reaction AlH(Cp)* → Al(Cp)* + H* on Al/Cu-terminated η2-CuAl(001) (axes b < c < a) by rev-vdW-DF2 (remark: this method puts whole depositions too far uphill) => reaction energy (each species adsorbed separately) 0.35 eV
reactant complex for gas-phase oxidative addition of N2H4 to IrH(PF3)3 to give IrH(NH2)2(PF3)3, calculated as a singlet by ωB97X-D3(BJ) => entropy at 298 K and 1 bar relative to the separated reactants -170.3 J/(mol K), total Hirshfeld charge on the first reactant's atoms -0.24 e
La,Si-codoped polar orthorhombic (Pca2_1) HfO2 with La on 12.5% and Si on 6.25% of the cation sites and compensating vacancies on 3.12% of the O sites, relaxed lattice parameters and positions (zero stress), one Hf26La4Si2O62 SQS, no configurational averaging by PBEsol (remark: not checked against measurements) => mean optical permittivity 4.95
the reactant complex of the gas-phase abstraction Ru(PhEt)(chd) + F → Ru(cyclo[C(CHCH3)CHCHCHCHCH])(chd) + HF, doublet; PhEt: ethylbenzene, chd: 1,3-cyclohexadiene by r2SCAN-D4//ωB97X-D3(BJ) (remark: not checked against measurements) => enthalpy at 298 K relative to the separated reactants -257.9 kJ/mol
beta-Ga2O3, Sr_Ga, charge +2, spin 3/2, on the Ga site with 6 O at a mean 2.00 Å, about Cs symmetry, nucleus: O with 2 Ga at 1.87 Å and 1 Sr at 2.34 Å, 3.82 Å from the atom with the most spin by PBEsol on HSE06 geometries (remark: a lower, rearranged state exists; a state with opposed spins is lower; the ground state is unsure; the sign means little, as η is near 1) => quadrupole coupling eQVzz/h of ¹⁷O -4.98 MHz
Cu (space group Fm-3m), Ni-F pair (Ni on Cu's site and F on Cu's site), 108-site supercell, 2.07 Å apart, on lattice sites 2.53 Å apart, sharing 4 host neighbours by r2SCAN (remark: this method missed its lab check on indium's pairs in Cu and Ag) => binding energy (positive if they attract) -0.107 eV
α-cristobalite SiO2(101) with 4.9 single silanols per nm², C atom (in CH3F4W; bonded to 3 H and W) of the adsorbed product of the step O-WF5* + AlMe3 → O-WMeF4* + AlMe2F (earlier: WF6 binds at O-H and loses F as HF), coverage 0.61 per nm² by HSE06 ΔSCF on r2SCAN+rVV10 geometries (remark: not checked against measurements; the product may have lower forms) => core-level C 1s binding-energy shift (relative to C bonded to 3 H and Al in gaseous AlMe3) 0.53 eV
oxygen vacancy in 4:1:1 amorphous In-Ga-Sn oxide (In:Ga:Sn cation ratio), averaged over 3 sites, each O site surrounded by 2 In + 1 Ga, Fermi level at the conduction band minimum, referenced to ½O2 by HSE06 (remark: a learned potential made the glass; not checked against measurements; some of its traps are shallow in r2SCAN, and may ionise in a larger cell) => formation energy (charge 0) 3.39 eV
gas-phase formation of WH2Cl4 and HCl from WHCl5 and H2 by protonolysis by ωB97X-D3(BJ) => W-H distance (new bond in the first product) 1.66 Å, W-H Mayer bond order (new bond in the first product) 0.90, Hirshfeld charge on the W in the first product 0.48 e, H-Cl distance (new bond in the second product) 1.28 Å, H-Cl Mayer bond order (new bond in the second product) 0.99
IrAl (space group Pm-3m), V_Ir–Br complex, Br adjacent to 8 Al and 5 Ir by r2SCAN (remark: the real crystal is probably full of vacancies, unlike this ideal one) => Bader charge of Br -1.03 e, Bader volume of Br 18.8 Å³
amorphous mixed oxide of indium, gallium and zinc in the atomic proportions 2:1:3, Zn atom (bonded to 4 O at 1.90 to 2.04 Å), melt-quench model no. 3, without defects by r2SCAN with semicore states (remark: such values missed their lab check; a learned potential made the glass) => quadrupole coupling C_Q of ⁶⁷Zn 23.4 MHz
monoclinic HfO2 (space group P21/c), S_O–Cu_i, most stable geometry for each charge state by HSE06 (remark: the supercell may bias an open shell's anisotropy; not checked against measurements) => lowest principal value of the elastic dipole (positive if it expands the crystal) (charge +2, Fermi level at the valence band top) 10.2 eV, middle principal value of the elastic dipole (positive if it expands the crystal) (charge +2, Fermi level at the valence band top) 14.0 eV, highest principal value of the elastic dipole (positive if it expands the crystal) (charge +2, Fermi level at the valence band top) 32.2 eV
gaseous TaOCl3, name: trichlorooxotantalum by binary-encounter-Bethe (BEB) theory on G0W0 levels//ωB97X-D3(BJ) (remark: not checked against measurements) => electron-impact ionization rate coefficient (Maxwellian electrons, kT = 2 eV) 1.8e-16 m³/s, electron-impact ionization rate coefficient (Maxwellian electrons, kT = 3 eV) 2.1e-15 m³/s, electron-impact ionization rate coefficient (Maxwellian electrons, kT = 5 eV) 1.7e-14 m³/s, electron-impact ionization rate coefficient (Maxwellian electrons, kT = 10 eV) 9.8e-14 m³/s
cubic Y2O3 (space group Ia-3), Ca_Y–N_O, most stable geometry for each charge state by HSE06 (remark: the supercell may bias an open shell's anisotropy; not checked against measurements) => slope of the formation energy with tensile biaxial strain in the (001) plane (charge -1, Fermi level at the valence band top, minimum over orientations) -72 meV/%, slope of the formation energy with tensile biaxial strain in the (001) plane (charge -1, Fermi level at the valence band top, maximum over orientations) -46 meV/%, slope of the formation energy with tensile strain under uniaxial stress along [110] (charge -1, Fermi level at the valence band top, minimum over orientations) -44 meV/%, slope of the formation energy with tensile strain under uniaxial stress along [110] (charge -1, Fermi level at the valence band top, maximum over orientations) -14 meV/%
Si–C bond scission in Si(OH)3-CH3, a molecular model of low-k organosilicate glass, via acidic hydrolysis with H3O⁺ in water, 1 further explicit water, etchant at 1 mol/L, dissociative path by ωB97M-V/C-PCM//B3LYP-D4 (remark: this method missed its lab check; the change with temperature is unreliable; with so few waters the barrier may be far off) => log10 of the Eyring rate per bond in s⁻¹ (80 °C, 1 mol/L of etchant) -10.7, log10 of the Eyring rate per bond in s⁻¹ (160 °C, 1 mol/L of etchant) -7.7
pre-abstraction complex for Ta(CH3)3Cl2 + NH2 → Ta(CH2)(CH3)2Cl2 + NH3 (gas phase), spin multiplicity 2 by r2SCAN-D4//ωB97X-D3(BJ) (remark: not checked against measurements) => enthalpy at 298 K relative to the separated reactants -111.9 kJ/mol